| formula | case | functional | remark | result |
|---|---|---|---|---|
| a-InGaO (In:Ga = 1:5) | O atom (neighbours Ga at 1.85 Å (which has 4 O), Ga at 1.93 Å (5 O), Ga at 1.96 Å (5 O)), quenched sample no. 1, free of defects, convolved with a 1 eV broadening function, energies calibrated on the observed peak of ZnO | LAK with a full core hole on r2SCAN geometries | such values missed their lab check; a learned potential made the glass | O K-edge onset energy (σ = 0.25 Mb) 532.58 eV; O K-edge XAS intensity-weighted average energy (IWAE, 528–548 eV) 539.06 eV; O K-edge NEXAFS peak position (1st of 3) 534.2 eV; O K-edge absorption peak energy (2nd of 3 peaks) 541.8 eV; O K-edge absorption peak energy (3rd of 3 peaks) 544.3 eV |
| amorphous InGaZnO4 of low density (4.75 g/cm³) | O atom (neighbours In at 2.08 Å (which has 4 O), In at 2.09 Å (5 O), In at 2.13 Å (3 O); 2.43 Å from the defect) at an O vacancy (charge 0; the missing O was bonded to 2 In and 1 Ga; nearest metals In at 1.5 Å, Ga at 1.7 Å, Zn at 2.5 Å, In at 2.7 Å and Ga at 3.0 Å), 1 eV broadening, energy scale calibrated to ZnO's measured peak | r2SCAN with a full core hole | such values missed their lab check; a learned potential made the glass; includes a lasting rearrangement of the glass | O K-edge onset energy (σ = 0.25 Mb) 531.40 eV; O K-edge XAS intensity-weighted average energy (IWAE, 528–548 eV) 538.19 eV; O K-edge NEXAFS peak position (1st of 3) 532.8 eV; O K-edge absorption peak energy (2nd of 3 peaks) 539.0 eV; O K-edge absorption peak energy (3rd of 3 peaks) 545.0 eV |
| amorphous InGaZnO_x (In/Ga/Zn molar ratio 2/3/1) | O atom (neighbours Ga at 1.82 Å (which has 3 O), Zn at 1.97 Å (4 O), In at 2.26 Å (6 O); 1.74 Å from the defect) at an O vacancy (charge 0; the missing O was bonded to 1 In, 1 Ga and 1 Zn; nearest metals Ga at 1.4 Å, Zn at 2.0 Å, In at 2.0 Å, In at 3.3 Å and Zn at 3.4 Å), 1 eV smearing, energy calibration from the experimental ZnO peak position | r2SCAN with half a core hole | such values missed their lab check; a learned potential made the glass | O K-edge onset energy (σ = 0.25 Mb) 531.28 eV; O K-edge XAS intensity-weighted average energy (IWAE, 528–548 eV) 538.54 eV; O K-edge NEXAFS peak position (1st of 5) 532.7 eV; O K-edge absorption peak energy (2nd of 5 peaks) 534.0 eV; O K-edge absorption peak energy (3rd of 5 peaks) 535.9 eV; X-ray absorption peak energy E_p (O K edge, 4th of 5 peaks) 540.8 eV |
| amorphous Ga-Zn oxide (Ga:Zn = 1:5) | O atom (neighbours Zn at 1.93 Å (which has 4 O), Zn at 1.96 Å (4 O), Zn at 1.99 Å (5 O), Zn at 2.10 Å (5 O)), defect-free, quenched sample 3, 1 eV broadening, energy scale calibrated to ZnO's measured peak | r2SCAN with a full core hole | such values missed their lab check; a learned potential made the glass | O K-edge onset energy (σ = 0.25 Mb) 531.98 eV; O K-edge XAS intensity-weighted average energy (IWAE, 528–548 eV) 538.72 eV; O K-edge NEXAFS peak position (1st of 3) 534.8 eV; O K-edge absorption peak energy (2nd of 3 peaks) 537.9 eV; O K-edge absorption peak energy (3rd of 3 peaks) 546.8 eV |
| a-GaZnO (Ga:Zn = 1:2) | O atom (neighbours Ga at 1.89 Å (which has 4 O), Zn at 1.99 Å (4 O), Zn at 2.00 Å (4 O), Zn at 2.11 Å (4 O)), quenched sample no. 6, free of defects, convolved with a 1 eV broadening function, energies calibrated on the observed peak of ZnO | r2SCAN with half a core hole | such values missed their lab check; a learned potential made the glass | O K-edge onset energy (σ = 0.25 Mb) 532.40 eV; O K-edge XAS intensity-weighted average energy (IWAE, 528–548 eV) 538.90 eV; O K-edge NEXAFS peak position (1st of 2) 537.6 eV; O K-edge absorption peak energy (2nd of 2 peaks) 545.5 eV |
| amorphous InGaZnO_x (In/Ga/Zn molar ratio 1/1/4) | O atom (neighbours Ga at 1.83 Å (which has 4 O), Zn at 1.92 Å (4 O), In at 2.09 Å (6 O)), quenched sample no. 6, free of defects, convolved with a 1 eV broadening function, energies calibrated on the observed peak of ZnO | r2SCAN with half a core hole | such values missed their lab check; a learned potential made the glass | O K-edge onset energy (σ = 0.25 Mb) 532.14 eV; O K-edge XAS intensity-weighted average energy (IWAE, 528–548 eV) 538.67 eV; O K-edge NEXAFS peak position (1st of 2) 536.1 eV; O K-edge absorption peak energy (2nd of 2 peaks) 539.8 eV |
| amorphous InGaZnO_x (In/Ga/Zn molar ratio 3/2/1) | O atom (neighbours Ga at 2.00 Å (which has 6 O), Zn at 2.02 Å (4 O), In at 2.19 Å (5 O), In at 2.35 Å (5 O)), quenched sample no. 2, free of defects, convolved with a 1 eV broadening function, energies calibrated on the observed peak of ZnO | r2SCAN with a full core hole | such values missed their lab check; a learned potential made the glass | O K-edge onset energy (σ = 0.25 Mb) 531.27 eV; O K-edge XAS intensity-weighted average energy (IWAE, 528–548 eV) 538.28 eV; O K-edge NEXAFS peak position (1st of 3) 532.4 eV; O K-edge absorption peak energy (2nd of 3 peaks) 534.6 eV; O K-edge absorption peak energy (3rd of 3 peaks) 539.5 eV |
| amorphous InGaZnO_x (In/Ga/Zn molar ratio 1/2/1) | O atom (neighbours Ga at 1.84 Å (which has 5 O), Ga at 1.86 Å (4 O), In at 2.15 Å (5 O)), quenched sample no. 6, free of defects, convolved with a 1 eV broadening function, energies calibrated on the observed peak of ZnO | r2SCAN with a full core hole | such values missed their lab check; a learned potential made the glass | O K-edge onset energy (σ = 0.25 Mb) 532.57 eV; O K-edge XAS intensity-weighted average energy (IWAE, 528–548 eV) 538.58 eV; O K-edge NEXAFS peak position (1st of 3) 534.3 eV; O K-edge absorption peak energy (2nd of 3 peaks) 537.4 eV; O K-edge absorption peak energy (3rd of 3 peaks) 547.3 eV |
| amorphous InGaZnO_x (In/Ga/Zn molar ratio 5/1/3) | O atom (neighbours Zn at 2.08 Å (which has 4 O), In at 2.17 Å (6 O), In at 2.18 Å (6 O), In at 2.29 Å (5 O)), quenched sample no. 5, free of defects, convolved with a 1 eV broadening function, energies calibrated on the observed peak of ZnO | r2SCAN with half a core hole | such values missed their lab check; a learned potential made the glass | O K-edge onset energy (σ = 0.25 Mb) 531.26 eV; O K-edge XAS intensity-weighted average energy (IWAE, 528–548 eV) 538.32 eV; O K-edge NEXAFS peak position (1st of 4) 533.3 eV; O K-edge absorption peak energy (2nd of 4 peaks) 538.0 eV; O K-edge absorption peak energy (3rd of 4 peaks) 540.8 eV; X-ray absorption peak energy E_p (O K edge, 4th of 4 peaks) 544.6 eV |
| amorphous In-Zn oxide (In:Zn = 1:2) | O atom (neighbours Zn at 1.94 Å (which has 4 O), Zn at 1.95 Å (4 O), Zn at 1.96 Å (4 O), In at 2.12 Å (6 O)), defect-free, quenched sample 1, 1 eV broadening, energy scale calibrated to ZnO's measured peak | r2SCAN with a full core hole | such values missed their lab check; a learned potential made the glass | O K-edge onset energy (σ = 0.25 Mb) 532.17 eV; O K-edge XAS intensity-weighted average energy (IWAE, 528–548 eV) 539.02 eV; O K-edge NEXAFS peak position (1st of 3) 534.1 eV; O K-edge absorption peak energy (2nd of 3 peaks) 539.4 eV; O K-edge absorption peak energy (3rd of 3 peaks) 545.7 eV |
| a-InGaO (In:Ga = 2:1) | O atom (neighbours Ga at 1.93 Å (which has 5 O), In at 2.13 Å (5 O), In at 2.14 Å (5 O); 2.8 Å from the defect) at an O vacancy (charge 0; the missing O was bonded to 2 In and 1 Ga; nearest metals Ga at 1.7 Å, In at 1.9 Å, In at 2.4 Å, In at 3.0 Å and Ga at 3.1 Å), 1 eV smearing, energy calibration from the experimental ZnO peak position | r2SCAN with a full core hole | such values missed their lab check; a learned potential made the glass | O K-edge onset energy (σ = 0.25 Mb) 531.04 eV; O K-edge XAS intensity-weighted average energy (IWAE, 528–548 eV) 538.67 eV; O K-edge NEXAFS peak position (1st of 4) 533.8 eV; O K-edge absorption peak energy (2nd of 4 peaks) 537.6 eV; O K-edge absorption peak energy (3rd of 4 peaks) 540.8 eV; X-ray absorption peak energy E_p (O K edge, 4th of 4 peaks) 547.0 eV |
| a-GaZnO (Ga:Zn = 1:1) | O atom (neighbours Ga at 1.84 Å (which has 4 O), Zn at 1.90 Å (4 O), Zn at 1.92 Å (5 O)), quenched sample no. 4, free of defects, convolved with a 1 eV broadening function, energies calibrated on the observed peak of ZnO | LAK with a full core hole on r2SCAN geometries | such values missed their lab check; a learned potential made the glass | O K-edge onset energy (σ = 0.25 Mb) 532.36 eV; O K-edge XAS intensity-weighted average energy (IWAE, 528–548 eV) 538.55 eV; O K-edge NEXAFS peak position (1st of 3) 534.3 eV; O K-edge absorption peak energy (2nd of 3 peaks) 536.1 eV; O K-edge absorption peak energy (3rd of 3 peaks) 540.6 eV |